Computed values

* Ba4Ca4Ga3Sn [P1]: DFT-r2SCAN average distance from Sn to its 11 nearest neighbors 3.479 Å